First-principles data

Within HSE06, monoclinic B4N2PBi (No. 8) (remark: doubtful: it includes the strain energy of another functional's geometry) is found to have an energy of formation of 0.09 eV per atom.